interstitial hydrogen in amorphous indium gallium oxide (In:Ga = 1:1) (180-atom sample no. 8) was studied in r2SCAN (remark: a learned potential made the glass; the activation energy is too high, to judge by measurements), where its long-range migration barrier from the deepest site (charge +1) equals 1.52 eV.
Within r2SCAN ΔSCF on r2SCAN+rVV10 geometries, a C atom (in C2H4O2; bonded to 2 O and C, and to Si of the surface) of reacted acetic acid (inserted into a surface Si-Si bond) on (OH + H)/Si(100)-(2×1) (one pair per dimer, all OH on one side of the row) (coverage 0.85 per nm²) (remark: not checked against measurements; other products may be lower) is found to have a core-level C 1s binding-energy shift (relative to C bonded to 2 O and C in gaseous AcOH) of -3.54 eV, an initial-state part of the C 1s shift (relative to C bonded to 2 O and C in gaseous AcOH) of -0.47 eV and a final-state (screening) part of the C 1s shift (relative to C bonded to 2 O and C in gaseous AcOH) of -3.07 eV.
The reaction Mo(cht)(CO)3 → Mo(cht)(CO)2* + CO* (Mo(cht)(CO)3 = tricarbonyl(cycloheptatriene)molybdenum) at a full inhibitor layer of acetylacetone (enol) (bound by Hacac → C5H7O2* + ½ H2; 3.3 per nm²) on clean Mo(110) (1.54 nm² cell, gas at 10 Pa) was studied in transition-state theory on r2SCAN+rVV10 (remark: not checked against measurements; from a constrained structure, not a true saddle; with estimated vibrations), where its log10 of the prefactor of the reaction from the adsorbed state in s⁻¹ (250 °C) equals 9.7 and its log10 of the rate constant of the reaction from the adsorbed state in s⁻¹ (250 °C) equals -25.4.
An In atom (neighbours O at 2.12, 2.17, 2.18, 2.22, 2.29 and 2.56 Å; nearest metal Zn at 3.09 Å; 3.07 Å from the defect) at interstitial H (charge 0; as H on metal; nearest metals In at 2.4 Å, Zn at 2.7 Å, Zn at 2.8 Å, Zn at 3.0 Å and In at 3.1 Å) in amorphous indium gallium zinc oxide with an atomic ratio of In:Ga:Zn = 3:1:2 was studied in r2SCAN (remark: a learned potential made the glass; the structure isn't a minimum in HSE06; this form is never the stable one in HSE06), where its net s spin on the atom (in its PAW sphere) equals -0.001 electrons, its net p spin on the atom (in its PAW sphere) equals -0.001 electrons and its net d spin on the atom (in its PAW sphere) equals 0.000 electrons.
Within scalar-relativistic r2SCAN, an isolated pair of neutral C and Ar atoms (lowest electronic state found, the interaction energy over the bare nuclei's repulsion) (remark: not checked against measurements) is found to have a screening function (1.4 Å apart) of 0.00351, a screening function (1.5 Å apart) of 0.00244, a screening function (1.6 Å apart) of 0.00169, a screening function (1.8 Å apart) of 0.000765, a screening function (2 Å apart) of 0.000268 and a screening function (2.2 Å apart) of 2.5e-05.
Within a mean-field microkinetic model on optB88-vdW//rev-vdW-DF2 (worse than guessing on published processes), thermal ALD of Ir on Ir(111) from IrH(CO)4, then N2O (doses: 10 Pa for 2 s then 100 Pa for 10 s, with 5 s purges) (remark: this model missed its lab check; the model has no sink for the precursor's carbon, so any that stays limits growth) is found to have a lowest temperature of the ALD window (scanned from 50 to 400 °C) of 50 °C.
Within rev-vdW-DF2, the breakup of surface-bound CNH₂ into adsorbed NH₂ and a C adatom on the Si-terminated (011) face of PtSi (unit cell edges b < a < c) (remark: not checked against measurements; the surface itself rearranges) is found to have a reaction energy (each species adsorbed separately) of 0.23 eV.
Within r2SCAN on r2SCAN+rVV10 geometries, a surface Ti atom (bonded to 5 N and H, and to C of the adsorbate; 0.1 Å below the adsorbate-free surface's top heavy atom) beside intact adsorbed (benzene)(1,3-cyclohexadiene)ruthenium on clean TiN(100) slab (coverage 0.86 per nm²) (remark: partly dissociated, with a bond stretched by over 18%) is found to have a Bader charge of Ti (ground state) of 1.83 e and a Bader charge of Ti (with the core hole, counting its charge) of 1.45 e.
Within RPBE, aluminium (space group Fm3̄m) (in shear on (111) along [1-10], other stresses relaxed) (remark: the same calculation in r2SCAN missed its lab check; in r2SCAN an instability sets in before the peak) is found to have an ideal shear strength (first peak of the true stress) of 3.45 GPa.
InMe3 adsorbed on hydroxylated anatase TiO2(001), with 4.7 terminal OH per nm² (coverage 0.78 per nm², intact) was studied in ωB97M-V//r2SCAN+rVV10 (remark: not checked against measurements; the real surface's reconstruction is left out), where its adsorption energy (negative if bound) equals -0.97 eV.
Within r2SCAN ΔSCF on r2SCAN+rVV10 geometries, an N atom (in C6H16HfN2; bonded to 2 C and Hf; one of 2 alike) of the adsorbed product of the step O-H* + O-Hf(NEtMe)3* → (O)2Hf(NEtMe)2* + HNEtMe (earlier: Hf(NEtMe)4 binds at O-H and loses NEtMe as HNEtMe) on α-cristobalite SiO2(101) with 4.9 single silanols per nm² (coverage 0.61 per nm²) (remark: not checked against measurements; the product may have lower forms) is found to have a core-level N 1s binding-energy shift (relative to N bonded to 2 C and Hf in gaseous Hf(NEtMe)4) of 0.62 eV, an initial-state part of the N 1s shift (relative to N bonded to 2 C and Hf in gaseous Hf(NEtMe)4) of 1.04 eV and a final-state (screening) part of the N 1s shift (relative to N bonded to 2 C and Hf in gaseous Hf(NEtMe)4) of -0.42 eV.
Within r2SCAN with HSE06 band edges, tungsten replacing silicon (W(Si)) in 3C-carborundum (space group F4̄3m) (in the growth that favours it most, with chemical potentials relative to the elements of -0.34 eV for W and -0.59 eV for Si) (remark: the defect may not keep this charge in a larger cell; not checked against measurements) is found to have a formation energy with Fermi level at valence band top (charge -1) of 7.18 eV.